Computed values

Within PBEsol, ScLuO3 (P3m1) is found to have a static k value of 21.4.